DFT results

When Sr2(Se2O5)(SeO3) (P-1) is calculated with HSE06, the high-frequency dielectric constant is 2.88, the refractive index n is 1.70, the double refraction is 0.152, the electronic zero-frequency reflectivity R(0) is 0.067 and the electronic polarizability α_e is 20.3 Å³ per formula unit.
We ran r2SCAN+rVV10 on Ag2MnSiSe4 (Pmn2_1, #31) and found that its vibrational free energy at 50 K is 27 meV atom⁻¹, its vibrational free energy at 100 K is 21 meV atom⁻¹, its vibrational free energy at 200 K is -5 meV atom⁻¹, its vibrational free energy at 298 K is -41 meV atom⁻¹, its vibrational free energy at 600 K is -196 meV atom⁻¹ and its vibrational free energy at 1000 K is -460 meV atom⁻¹.